{"compound": "Au8Zn2Tl", "space_group": "C2/m", "method": "DFT-r2SCAN", "remark": "without LO-TO splitting", "highest Γ-point phonon frequency [cm^-1]": 199}
{"compound": "NbTiTe", "space_group": "P4/nmm", "method": "rev-vdW-DF2", "mean atomic volume [A^3/atom]": 21.0}
{"compound": "FeNiSi", "space_group": "P63/mmc", "method": "DFT-r2SCAN", "density of states N(E) averaged over approximately EF ± 0.2 eV [states/eV per atom]": 0.749, "spin polarisation near the Fermi level [%]": -64.61, "highest spin moment of any atom [μB]": 2.659}
{"compound": "C34H24O2", "space_group": "C2/c", "method": "r2SCAN+D3(BJ)", "avg. NN distance at the O site (2 neighbors) [angstrom]": 1.373}
{"compound": "Ca3Ag2In", "space_group": "P4/mmm", "method": "PET-OMat-S (machine-learned potential)", "mean atomic volume [A^3/atom]": 26.8}
{"compound": "PtSeO4", "space_group": "Cmcm", "system": "external pressure of 5 GPa", "method": "DFT-HSE06", "calculated smallest direct gap [eV]": 1.875, "reciprocal of the direction-averaged inverse hole effective mass [mₑ]": 2.972}
{"compound": "ordered Cs0.5Rb1.5PCl5", "space_group": "Pmm2", "method": "DFT-r2SCAN", "isotropic shear modulus μ (Hill approximation) [GPa]": 7.12, "E_Hill [GPa]": 17.98, "ν_VRH": 0.263, "isotropic aggregate VP [km/s]": 2.882, "transverse elastic wave velocity in the polycrystal [km/s]": 1.634}
{"compound": "zinc-blende aluminum arsenide", "system": "(001) biaxial strain, ε = -1%", "method": "GFN1-xTB (tight binding)", "strain-induced change in total energy [meV/atom]": 1.093, "mean biaxial stress (tension positive) [GPa]": -0.824}